Computed values

According to r2SCAN+U, CsCrC2O6 [R-3] has a phonon cut-off frequency ν_max of 1545 cm⁻¹, a highest LO phonon frequency at Γ of 1527 cm⁻¹, a mean phonon frequency of 557 cm⁻¹, a θD (from mean phonon frequency) of 1068 K, a maximum phonon gap width Δω_max of 265 cm⁻¹ and a phonon zero-point energy EZP of 103.5 meV atom⁻¹.